Compound, System, Theory, Remark, "Gibbs energy of the third intermediate relative to the separated reactants (adduct, 25 °C) [kJ/mol]", "Gibbs energy of the fourth transition state relative to the separated reactants (Ge-Si breaks, 25 °C) [kJ/mol]", "Gibbs energy of the fourth intermediate relative to the separated reactants (with the bond broken and a new group on the center, 25 °C) [kJ/mol]", Gibbs energy of the product complex relative to the separated reactants (25 °C) [kJ/mol]
"breaking of the Ge-Si bond in a cluster model of SiGe, Ge(SiH3)F2-SiH3, on reaction with HF2⁻ in the aqueous phase", "3 further explicit waters, etchant at 1 mol/L, associative path", r²SCAN-D4/SMD//B3LYP-D4, this method missed its lab check, 53.8, 129.0, 119.8, -30.6